First-principles data

Compound	Symmetry	Case	Method	Remark	net spin moment [Bohr magnetons per atom]	experiment
Ti2WVO8	No. 65	-	r2SCAN	not the ground state	0.25	-
MnCo3PbGa3	No. 146	+1% biaxial strain in the (0001) plane	PW91	-	0.62	-
pyrochlore Lu2V2O7	Fd-3m	-	PBE+U	-	0.18	saturation moment per atom 0.169 μB (pyrochlore, 4.2 K)
CsK2Fe2O4	No. 63	-	PBE+U	-	0.78	-
BaCr3Mn4O12	No. 148	-	r2SCAN	-	1.20	-
CaRhO3	Cmcm	-	r2SCAN	-	0.20	-
V2S2SeTe	-	sheet	PBE	-	0.29	-
RuFe	No. 166	-	WC	not the ground state	0.94	-
rock-salt gadolinium bismuthide	-	+1.6% biaxial strain in the (111) plane, other dimensions held	LDA	-	3.52	-
Cs2TlNiF6	No. 225	-	LDA	-	0.10	-
TiYTa2O8	C2	-	r2SCAN	-	0.08	-
Na2Mn2AsSb	P4mm	-1.5% biaxial strain in the (001) plane	LDA	-	0.00	-
Sr3MoCrO7	I4mm	-	r2SCAN	-	0.00	-
SrMn6B4	P-3m1	-	PBE	-	1.06	-
Bi2MnFeO6	R3	-1.5% biaxial strain in the (0001) plane	LDA	-	0.70	-
MoNiSi	No. 216	-	PBEsol	-	0.49	-